DFT results

[LDA] TiVCN (space group R3m), at p = 7.5 GPa (remark: without LO-TO splitting): highest optical phonon frequency at Γ = 753 cm^-1
[HSE] RhIrFeW (space group I4̄m2) (remark: without LO-TO splitting): highest optical phonon frequency at Γ = 256 cm^-1
[GGA-PBEsol] K2MgH3F (space group Immm), at 4.5 GPa (remark: without LO-TO splitting): highest optical phonon frequency at Γ = 1473 cm^-1
[r²SCAN] In4NAs3 (space group Amm2) (remark: without LO-TO splitting): highest optical phonon frequency at Γ = 438 cm^-1
[HSE] GaAl₃W₄Zr₄ (space group Amm2) (remark: without LO-TO splitting): highest optical phonon frequency at Γ = 371 cm^-1
[LDA] PbO (space group Pnma), at 3 GPa (remark: without LO-TO splitting): highest optical phonon frequency at Γ = 507 cm^-1
[GGA-PBEsol] Mg₂SSe (space group R3̄m), biaxial ε_∥ = +0.5%, (0001) plane (remark: without LO-TO splitting): highest optical phonon frequency at Γ = 343 cm^-1
[SevenNet-l3i5 (machine-learned potential)] AlCa₃N (space group Pm3̄m), in the Ca₃GaN lattice (remark: without LO-TO splitting): highest optical phonon frequency at Γ = 358 cm^-1
[r²SCAN] BeCaPH (space group P3m1) (remark: without LO-TO splitting): highest optical phonon frequency at Γ = 1454 cm^-1
[r²SCAN] HgSb₂ (space group I4₁22) (remark: without LO-TO splitting): highest optical phonon frequency at Γ = 174 cm^-1
[SevenNet-0 (machine-learned potential)] BiAg₃Se₄ (space group C2/m) (remark: without LO-TO splitting): highest optical phonon frequency at Γ = 153 cm^-1
[PET-OMAD-S (machine-learned potential)] Al₂In₂N₃As (space group Pmm2) (remark: without LO-TO splitting): highest optical phonon frequency at Γ = 621 cm^-1